Simulation summary

Formula	Symmetry	Case	Method	Remark	Result
tetragonal ZrIr2Cu	P4/mmm	Au-for-Ir substitution (Au_Ir), 6.25% Au	hybrid DFT (HSE06)	-	DOS within ~0.4 eV of EF 0.461 states/eV per atom
WAs2	C2/m	Te substituting for W, 1 in 12	hybrid DFT (HSE06)	doubtful: it includes the strain energy of another functional's geometry	ΔE_sub 3.70 eV
orthorhombic Ca2CdSb2	Cmc21	(010) face, 8.6 Å film	BEEF-vdW	-	IP 3.51 eV
hexagonal ScCu2Al3	P6/mmm	-	hybrid DFT (HSE06)	-	elastic tensor component C33 225.0 GPa; elastic tensor component C44 82.03 GPa; Hill-averaged Poisson ratio 0.198
MgMnIn4S8	R3m	Ga substituting for In (4-fold site), 1 in 8	hybrid DFT (HSE06)	not the ground state	DOS within ~0.4 eV of EF 0.007 states/eV per atom; net spin magnetization integrated over the cell 10 Bohr magnetons; maximum local spin moment 4.556 Bohr magnetons
orthorhombic TiSnSb	Fddd	(010) face, 12.1 Å film	DFT (PBEsol)	-	vacuum work function 4.02 eV
BaTeS3	Pnma	Pb substituting for Ba, 1 in 8	DFT-LDA	doubtful: it includes the strain energy of another functional's geometry	ΔE_sub 4.20 eV
orthorhombic Ti6CO2	Pnnm	(001) face, 8.9 Å film	HISS	-	calculated band gap 0.00 eV
rhombohedral RuCo6	R-3	(10-11) face, 4.1 Å film	GAM	-	net spin moment 1.88 μ_B/atom
monoclinic Ti2TaW2Mo4	C2/m	(001) face, 6.7 Å film	DFT (PBEsol)	-	surface energy σ 2.87 J/m²
HgCN2	P21/c	-	DD-r2SCANH	-	calculated largest energy gap near the Fermi level 3.876 eV; calculated E_gap (HOMO-LUMO) 3.876 eV
tetragonal WIr	P4/mmm	(110) face, 5.8 Å film	GAM	-	vacuum work function 4.59 eV
cubic ZrNi4Cu	F-43m	neutral Cu-on-Zr antisite defect (Cu_Zr), 24-atom cell, from the pure elements	TM	doubtful: it includes the strain energy of another functional's geometry	formation energy E_f 3.92 eV
beta-MoGe2	I4/mmm	(100) surface, 9.9 Å film	DFT-LDA	-	vacuum work function 4.87 eV
PbMn2Br6	-	I-for-Br substitution (I_Br) (next to 3 Mn) in a sheet, 1 in 18	HSE03	-	IP 7.11 eV
rock-salt ScSe	Fm-3m	B substituting for Se, 1 in 16	hybrid DFT (HSE06)	-	DOS within ~0.4 eV of EF 0.485 states/eV per atom